At the HSE06 on r²SCAN geometries level, an In atom (neighbours O at 2.09, 2.11, 2.13, 2.18 and 2.23 Å; nearest metal Zn at 2.97 Å; 2.16 Å from the defect) at an O vacancy with one H 2.5 Å away (charge 0; as H on metal; the missing O was bonded to 3 In; the metals nearest to the vacant site are In at 2.1 Å, In at 2.1 Å, In at 2.2 Å, Zn at 2.9 Å and Ga at 3.5 Å) in InGaZnO$_{4}$ (amorphous, quench rate = 3 K/ps) (remark: not checked against measurements; a learned potential made the glass; it may ionize in a larger cell; this method's Ga and In couplings were 30 to 70% too small in two measured radicals; the isotropic part lacks core polarization; this form is never the stable one in HSE06) shows a ¹¹⁵In Fermi contact hyperfine coupling of 900 MHz, a ¹¹⁵In A-tensor principal value (smallest by absolute value) of 866 MHz, a principal ¹¹⁵In hyperfine coupling constant of intermediate magnitude of 867 MHz and a ¹¹⁵In hyperfine interaction along the principal axis of strongest coupling of 967 MHz.
According to r2SCAN, an In atom (neighbours O at 2.05, 2.20 and 2.20 Å; nearest metal Zn at 2.90 Å; 2.78 Å from the defect) with the most spin in its sphere at an O vacancy holding one H (charge 0; as H on metal; the missing O was bonded to 3 In and 1 Ga; nearest metals Ga at 1.8 Å, In at 2.3 Å, In at 2.5 Å, In at 2.8 Å and In at 3.5 Å) in amorphous In-Ga-Zn oxide (In:Ga:Zn = 10:1:1) (remark: not checked against measurements; a learned potential made the glass; it may ionize in a larger cell; this method's Ga and In couplings were 30 to 70% too small in two measured radicals; the isotropic part lacks core polarization; this form is never the stable one in HSE06) has a ¹¹⁵In Fermi contact hyperfine coupling of 6703 MHz, a ¹¹⁵In A-tensor principal value (smallest by absolute value) of 6612 MHz, a principal ¹¹⁵In hyperfine coupling constant of intermediate magnitude of 6613 MHz and a ¹¹⁵In hyperfine interaction along the principal axis of strongest coupling of 6884 MHz.
According to LAK on r²SCAN geometries, an In atom (neighbours O at 2.02, 2.04, 2.08 and 2.12 Å; nearest metal In at 3.31 Å; 2.71 Å from the defect) at an O vacancy (charge +1; the missing O was bonded to 2 In, 1 Ga and 1 Zn; nearest metals Zn at 1.9 Å, Ga at 2.0 Å, In at 2.5 Å, In at 2.7 Å and Ga at 3.2 Å) in a-In–Ga–Zn–O with cation ratio In:Ga:Zn = 4:1:1 (remark: not checked against measurements; a learned potential made the glass; the structure isn't a minimum in HSE06; the isotropic part lacks core polarization; this form is never the stable one in HSE06) has a ¹¹⁵In Fermi contact hyperfine coupling of -31.6 MHz, a ¹¹⁵In A-tensor principal value (smallest by absolute value) of -30.4 MHz, a principal ¹¹⁵In hyperfine coupling constant of intermediate magnitude of -30.8 MHz and a ¹¹⁵In hyperfine interaction along the principal axis of strongest coupling of -33.5 MHz.
At the r2SCAN level, an In atom (neighbours O at 2.09, 2.10, 2.14, 2.21 and 2.30 Å; nearest metal Ga at 3.13 Å; 2.06 Å from the defect) at an O vacancy (charge +1; the missing O was bonded to 1 In and 2 Ga; nearest metals Ga at 1.6 Å, In at 2.1 Å, Ga at 2.8 Å, In at 3.4 Å and Ga at 3.5 Å) in amorphous In-Ga oxide (In:Ga = 1:1) (remark: not checked against measurements; a learned potential made the glass; this method's Ga and In couplings were 30 to 70% too small in two measured radicals; the isotropic part lacks core polarization) shows a ¹¹⁵In Fermi contact hyperfine coupling of 862 MHz, a ¹¹⁵In A-tensor principal value (smallest by absolute value) of 822 MHz, a principal ¹¹⁵In hyperfine coupling constant of intermediate magnitude of 827 MHz and a ¹¹⁵In hyperfine interaction along the principal axis of strongest coupling of 938 MHz.
At the LAK on r²SCAN geometries level, an In atom (neighbours O at 2.10, 2.19, 2.20, 2.21 and 2.28 Å; H at 2.01 Å; nearest metal Zn at 3.17 Å; 2.01 Å from the defect) at an O vacancy holding one H (charge 0; as H on metal; the missing O was bonded to 3 In and 1 Zn; nearest metals In at 2.0 Å, In at 2.1 Å, In at 2.4 Å, Zn at 2.5 Å and Zn at 3.5 Å) in a-In–Ga–Zn–O with cation ratio In:Ga:Zn = 2:1:1 (remark: not checked against measurements; a learned potential made the glass; it may ionize in a larger cell; the isotropic part lacks core polarization; this form is never the stable one in HSE06) shows a ¹¹⁵In Fermi contact hyperfine coupling of 635 MHz, a ¹¹⁵In A-tensor principal value (smallest by absolute value) of 608 MHz, a principal ¹¹⁵In hyperfine coupling constant of intermediate magnitude of 611 MHz and a ¹¹⁵In hyperfine interaction along the principal axis of strongest coupling of 686 MHz.
At the HSE06 on r²SCAN geometries level, an In atom (neighbours O at 2.07, 2.12, 2.17, 2.20, 2.45 and 2.48 Å; nearest metal Ga at 3.09 Å; 4.79 Å from the defect) at an O vacancy holding one H (charge 0; as H on metal; the missing O was bonded to 2 In and 2 Zn; nearest metals In at 2.0 Å, Zn at 2.1 Å, In at 2.2 Å, Zn at 2.2 Å and Zn at 3.5 Å) in amorphous In-Ga-Zn oxide (In:Ga:Zn = 1:1:2) (remark: not checked against measurements; a learned potential made the glass; this method's Ga and In couplings were 30 to 70% too small in two measured radicals; the isotropic part lacks core polarization; this form is never the stable one in HSE06) shows a ¹¹⁵In Fermi contact hyperfine coupling of 53.5 MHz, a ¹¹⁵In A-tensor principal value (smallest by absolute value) of 52.4 MHz, a principal ¹¹⁵In hyperfine coupling constant of intermediate magnitude of 52.5 MHz and a ¹¹⁵In hyperfine interaction along the principal axis of strongest coupling of 55.7 MHz.
At the LAK on r²SCAN geometries level, an In atom (neighbours O at 2.12, 2.13 and 2.20 Å; H at 1.93 Å; nearest metal Ga at 2.85 Å; 1.93 Å from the defect) at an O vacancy holding one H (charge 0; as H on metal; the missing O was bonded to 2 In, 1 Ga and 1 Zn; nearest metals In at 2.0 Å, Zn at 2.2 Å, Ga at 2.4 Å, In at 2.9 Å and Ga at 3.5 Å) in amorphous In-Ga-Zn oxide (In:Ga:Zn = 2:3:1) (remark: not checked against measurements; a learned potential made the glass; it may ionize in a larger cell; the isotropic part lacks core polarization; this form is never the stable one in HSE06) shows a ¹¹⁵In Fermi contact hyperfine coupling of 669 MHz, a ¹¹⁵In A-tensor principal value (smallest by absolute value) of 599 MHz, a principal ¹¹⁵In hyperfine coupling constant of intermediate magnitude of 605 MHz and a ¹¹⁵In hyperfine interaction along the principal axis of strongest coupling of 802 MHz.